First-principles data

| Compound | Case | Functional | Remark | In 3d chemical shift in binding energy, referenced to the average of all In sites in the defect-free film [eV] |
|---|---|---|---|---|
| InGaZnO<sub>4</sub> quenched into the amorphous state at 270 K ps⁻¹ | In atom (neighbours O at 2.10, 2.11, 2.12, 2.12 and 2.29 Å; nearest metal Ga at 3.33 Å; 2.24 Å from the defect) at an O vacancy (charge +2; the missing O was bonded to 3 In and 1 Ga; nearest metals In at 2.0 Å, In at 2.2 Å, Ga at 2.8 Å, In at 2.8 Å and In at 3.5 Å) | LAK ΔSCF on r²SCAN geometries | not checked against measurements; a learned potential made the glass; the structure isn't a minimum in HSE06; includes a lasting rearrangement of the glass; without the cell's charged background, about 0.2 eV higher per unit of positive charge | 0.15 |
| amorphous In<sub>2</sub>O<sub>3</sub> (a-In<sub>2</sub>O<sub>3</sub>) | In atom (neighbours O at 2.11, 2.14, 2.20, 2.20 and 2.23 Å; H at 1.90 Å; nearest metal In at 3.11 Å; 1.9 Å from the defect) at interstitial H (charge -1; as H on metal; nearest metals In at 1.9 Å, In at 2.0 Å, In at 2.8 Å, In at 2.8 Å and In at 3.3 Å) | r²SCAN ΔSCF | not checked against measurements; a learned potential made the glass; usually not the lowest form at this charge; without the cell's charged background, about 0.2 eV higher per unit of positive charge | -0.38 |